Calculated properties

At the MACE-MPA-0 (machine-learned potential) level, K2MnF6 (space group Fm-3m) shows a volume of 17 Å3/atom. According to DFT-PBE, Ti3Pt3Ge2Si (space group I-4m2) (+4.5% biaxial strain in the (001) plane, other dimensions held) has a calculated lowest direct bandgap of 0.952 eV. According to GFN1-xTB (tight binding), W3TaS8 (space group Pmm2, orthorhombic) has a density of states N(E) averaged over approximately E_F ± 0.4 eV of 0.288 states/eV per atom. According to PET-OMat-S (machine-learned potential), FeGeSi (space group Ima2, orthorhombic) (shear strain of +1.8% between the [001] and [100] directions) has a strain energy per atom of 0.833 meV/atom and a shear stress of 1.062 GPa.